Calculated properties

Crystal; Space group; Theory; Result
tetragonal Zr5MoSi4; P4/m; PET-OMAD-S (machine-learned potential); "elastic stiffness constant C44 101.1 GPa; VRH Poisson's ratio 0.245; vL (polycrystal) 6.316 km s⁻¹; transverse elastic wave velocity in the polycrystal 3.671 km s⁻¹; ΘD (elastic) 467.4 K"
Ruddlesden-Popper Ba2SnO4; I4/mmm; PET-OMAD-S (machine-learned potential); "elastic stiffness constant C44 39.42 GPa; VRH Poisson's ratio 0.286; vL (polycrystal) 5.098 km s⁻¹; transverse elastic wave velocity in the polycrystal 2.791 km s⁻¹; ΘD (elastic) 365.6 K"
trigonal ZrMoCN; P3m1; PET-OMat-S (machine-learned potential); "elastic stiffness constant C44 79.80 GPa; VRH Poisson's ratio 0.300; vL (polycrystal) 7.404 km s⁻¹; transverse elastic wave velocity in the polycrystal 3.956 km s⁻¹; ΘD (elastic) 580.7 K"
rhombohedral KFeF6; R-3; PET-OMat-S (machine-learned potential); "elastic stiffness constant C44 6.32 GPa; VRH Poisson's ratio 0.337; vL (polycrystal) 3.074 km s⁻¹; transverse elastic wave velocity in the polycrystal 1.524 km s⁻¹; ΘD (elastic) 205.5 K"
tetragonal MoZrTi2O8; P422; CHGNet 0.3.0 (machine-learned potential); "elastic stiffness constant C44 16.90 GPa; VRH Poisson's ratio 0.421; vL (polycrystal) 7.367 km s⁻¹; transverse elastic wave velocity in the polycrystal 2.717 km s⁻¹; ΘD (elastic) 417.1 K"
trigonal Li2NbF6; P-31m; PET-OMAD-S (machine-learned potential); "elastic stiffness constant C44 41.34 GPa; VRH Poisson's ratio 0.273; vL (polycrystal) 5.180 km s⁻¹; transverse elastic wave velocity in the polycrystal 2.893 km s⁻¹; ΘD (elastic) 434.1 K"
rhombohedral Hf3NbC2N2; R3m; PET-OMat-S (machine-learned potential); "elastic stiffness constant C44 177.0 GPa; VRH Poisson's ratio 0.238; vL (polycrystal) 6.200 km s⁻¹; transverse elastic wave velocity in the polycrystal 3.634 km s⁻¹; ΘD (elastic) 525.3 K"
trigonal GaAlPSb; P3m1; PBEsol; "elastic stiffness constant C44 27.42 GPa; VRH Poisson's ratio 0.278; empirically estimated Vickers hardness 4.899 GPa; vL (polycrystal) 4.999 km s⁻¹; transverse elastic wave velocity in the polycrystal 2.771 km s⁻¹; ΘD (elastic) 316.4 K"